{"compound": "Ba4MgPu3O12", "space_group": "C2/m", "method": "r2SCAN+U", "magnetisation μ0M [T]": 0.15}